Calculated properties

We ran r2SCAN+rVV10 on the etch step (*O)2SiF2 + FNO(g) → (*O)SiF3 + *ONO (FNO breaking the Si-O back bond; once the site has reacted with 1 HF) on a-SiO₂ (4.1 OH/nm²) (at the Si that starts bonded to F at 1.57, F at 1.58, O at 1.60 and O at 1.61 Å, whose 1.61 Å bond breaks, 1.45 nm² cell) (remark: one patch of a glass that a learned potential made; one site of one small amorphous model; the surface is metastable, as it has a lower form; charges from the smooth valence density) and found that its net Bader charge on the atoms originating from the gas, with the products adsorbed is -0.57 e.